Computed values

* Au12CuIn3 (space group P4/mmm), neutral In vacancy (site 2 of 2), 32-atom cell, from the pure elements: r2SCAN+rVV10 formation energy E$_{f}$ 0.91 eV
* LaIrCu (space group C2/m, monoclinic), neutral vacancy on the iridium sublattice (V$_{\mathrm{Ir}}$), 36-atom cell, from the pure elements: HSE06 (remark: doubtful: it includes the strain energy of another functional's geometry) formation energy E$_{f}$ 2.28 eV
* ScHfPd$_{6}$ (space group P6$_{3}$/mmc, hexagonal), neutral scandium antisite on the palladium site (Sc$_{\mathrm{Pd}}$) (site 2 of 2), 32-atom cell, from the pure elements: PET-OMat-S (machine-learned potential) formation energy E$_{f}$ 0.59 eV
* UCo$_{2}$Si$_{2}$ (space group Fmmm, orthorhombic), neutral vacancy on the uranium sublattice (V$_{\mathrm{U}}$), 30-atom cell, from the pure elements: r2SCAN (remark: doubtful) formation energy E$_{f}$ 4.71 eV
* LaAg2Sn2 (space group I4/mmm), neutral Sn vacancy, 25-atom cell, from the pure elements: PBEsol formation energy E$_{f}$ 1.29 eV
* HfZrTi$_{2}$Si$_{8}$ (space group Pmm2, orthorhombic), neutral vacancy on the titanium sublattice (V$_{\mathrm{Ti}}$) (site 1 of 2), 48-atom cell, from the pure elements: r2SCAN formation energy E$_{f}$ 3.09 eV
* Mg$_{3}$IrCu$_{2}$ (space group P-3m1, trigonal), neutral copper antisite on the magnesium site (Cu$_{\mathrm{Mg}}$) (next to 5 Cu and 3 Ir), 48-atom cell, from the pure elements: MACE-MPA-0 (machine-learned potential) formation energy E$_{f}$ 0.77 eV
* ScAgSn2Se4 (space group P2/m), neutral Sn vacancy (site 1 of 2), 32-atom cell, from the pure elements: PBEsol formation energy E$_{f}$ -0.39 eV
* In$_{3}$GaAl$_{2}$P$_{6}$ (space group Cm, monoclinic), neutral copper in an interstitial position (Cu$_{\mathrm{i}}$), 36-atom cell, from the pure elements: r2SCAN formation energy E$_{f}$ 1.95 eV
* MgLaCu2Si2 (space group C2/m), neutral Mg vacancy, 24-atom cell, from the pure elements: r2SCAN+rVV10+SOC (remark: doubtful: it includes the strain energy of another functional's geometry) formation energy E$_{f}$ 2.01 eV
* CaCu$_{11}$Si (space group P-1, triclinic), neutral vacancy on the copper sublattice (V$_{\mathrm{Cu}}$) (next to 1 Ca, 12 Cu and 1 Si), 26-atom cell, from the pure elements: r2SCAN formation energy E$_{f}$ 0.92 eV
* CdZn3S3Se (space group Pma2), neutral Zn vacancy (next to 3 S and 1 Se), 32-atom cell, from the pure elements: PBEsol formation energy E$_{f}$ 3.77 eV
* Au3In4 (space group C2/m), neutral In vacancy (6-fold site), 28-atom cell, Au-rich: r2SCAN+D3(BJ) (remark: doubtful: it includes the strain energy of another functional's geometry) formation energy E$_{f}$ 1.32 eV
* In$_{5}$Se$_{8}$ (space group I-4m2, tetragonal), neutral vacancy on the selenium sublattice (V$_{\mathrm{Se}}$) (3-fold site), 26-atom cell, Se-rich: r2SCAN formation energy E$_{f}$ -0.47 eV
* Ga$_{5}$AlAsSb$_{5}$ (space group Pm, monoclinic), neutral aluminum antisite on the gallium site (Al$_{\mathrm{Ga}}$) (site 1 of 5), 24-atom cell, from the pure elements: r2SCAN+D3(BJ) (remark: doubtful: it includes the strain energy of another functional's geometry) formation energy E$_{f}$ -0.10 eV
* La$_{2}$AgBi (space group P4/mmm, tetragonal), neutral silver antisite on the bismuth site (Ag$_{\mathrm{Bi}}$), 32-atom cell, from the pure elements: r2SCAN+SOC (remark: doubtful: it includes the strain energy of another functional's geometry) formation energy E$_{f}$ 1.82 eV